DFT results

Q: What does DFT (PBEsol) give for Fr3Ag3Sb2 (R-3m) (remark: doubtful)?
A: The electron effective mass is 0.27 m_e.

Q: What does HISS give for ScIn3S6 (P21/m) (remark: doubtful)?
A: The electron effective mass is 0.23 m_e.

Q: What does TASK give for In3P2As (Pmn21)?
A: The electron effective mass is 0.08 m_e.

Q: What does r2SCAN meta-GGA give for MgZnSe2 (Pmn21)?
A: The electron effective mass is 0.17 m_e.

Task: estimate the DFT (PBEsol) result for Cs4Ba2Cl4IBr3 (Amm2).
Answer: electron effective mass 0.40 m_e

Q: What does HISS give for a sheet of LiTlCl4 (C2/m) (2 layers)?
A: The electron effective mass is 0.54 m_e.

Task: estimate the r2SCAN meta-GGA result for YScSe2O6F2 (Pm).
Answer: electron effective mass 2.25 m_e

Q: What does HSE06 hybrid DFT give for Cu2GeS2Te (Imm2)?
A: The electron effective mass is 0.26 m_e.

Task: estimate the rVV10 result for a nanosheet of Ca2HgBr6 (C2/m) (thickness of 4 layers).
Answer: electron effective mass 0.40 m_e

Experimentally, SiC (6H, P63mc) has an electron mass of 0.61 m_e.
Task: estimate the r2SCAN meta-GGA result for SiC (P42/mnm).
Answer: electron effective mass 0.36 m_e

Q: What does HSE06 hybrid DFT give for CaMgZn2Se4 (Amm2)?
A: The electron effective mass is 0.20 m_e.

Q: What does rev-vdW-DF2 give for ZnSnS3 (R-3)?
A: The electron effective mass is 0.12 m_e.